Calculated properties

Crystal & Symmetry & Theory & Remark & Direct absorption edge (α = 1 μm⁻¹) [eV] & Theoretical absorption edge offset above Eg [eV] & Direct absorption edge (α = 10 μm⁻¹) [eV] & α at 589 nm (direct transitions only) [per μm] & η_max of an ideal 0.5 μm thick solar cell (direct transitions only) [%] \\
\hline
C12H24Br2N6S3Zn & R3, #146 & r2SCAN+rVV10 shifted to the HSE06 gap & - & 5.33 & 0.00 & 5.40 & 0.00 & 0.0 \\
CePbBa2O6 & R-3, #148 & r2SCAN shifted to the HSE06 gap & - & 3.84 & 0.16 & 4.19 & 0.00 & 0.2 \\
YAcW2N6 & C2/c & r2SCAN shifted to the HSE06 gap & - & 3.53 & 0.21 & 3.68 & 0.00 & 1.1 \\
PbKCsF6 & P312, #149 & r2SCAN shifted to the HSE06 gap & - & 6.15 & 0.30 & 6.38 & 0.00 & 0.0 \\
TlAsS2O8 & R-3, #148 & r2SCAN shifted to the HSE06 gap & - & 5.28 & 0.03 & 5.41 & 0.00 & 0.0 \\
InCoRbF6 & C2/c, #15 & r2SCAN+U shifted to the HSE06 gap & - & 5.25 & 1.63 & 7.00 & 0.00 & 0.0 \\
VK2Cl4F2 & C2/m, #12 & r2SCAN+U shifted to the HSE06 gap & - & 3.16 & 0.10 & 3.64 & 0.00 & 3.0 \\
Y2DyK3O6 & C2/m, #12 & r2SCAN shifted to the HSE06 gap & 4f levels left out & 5.82 & 0.23 & 5.96 & 0.00 & 0.0 \\
RhPbNaF6 & P42nm, #102 & r2SCAN shifted to the HSE06 gap & - & 4.09 & 0.07 & 4.22 & 0.00 & 0.0 \\
Li4AlSbO6 & C2 & r2SCAN shifted to the HSE06 gap & - & 6.21 & 0.20 & 6.54 & 0.00 & 0.0 \\
sodium hexafluorogallate & R-3, #148 & r2SCAN shifted to the HSE06 gap & - & 8.72 & 0.17 & 9.05 & 0.00 & 0.0 \\
ZrBaN2 & I-42d, #122 & r2SCAN shifted to the HSE06 gap & - & 3.25 & 0.11 & 3.40 & 0.00 & 2.5 \\